DFT results

Task: estimate the r²SCAN result for tetragonal GaCu2Ag (P4/mmm).
Answer: N(E) within ~0.2 eV of E_F 0.260 states/eV per atom, ⟨v_F⟩ 11.02 10⁵ m/s, second-order elastic constant C11 193.7 GPa, second-order elastic constant C12 58.33 GPa, second-order elastic constant C13 129.5 GPa and second-order elastic constant C33 126.3 GPa

Task: estimate the r²SCAN+SOC result for hexagonal BaPdSb (P63/mmc).
Answer: N(E) within ~0.2 eV of E_F 0.794 states/eV per atom